Calculated properties

PbZr3O (No. 63), P at an interstitial site (P_i) / r²SCAN (remark: with one O atom pushed out of its site, with the framework broken) / E_bind (single P interstitial) 2.39 eV
AlTi4C3 (No. 194), P at an interstitial site (P_i) / r²SCAN / E_bind (single P interstitial) 0.27 eV / change in cell volume induced by one extra phosphorus atom 2.7 Å3 / M_tot(host cell + one P atom) − M_tot(host cell) 0.00 Bohr magnetons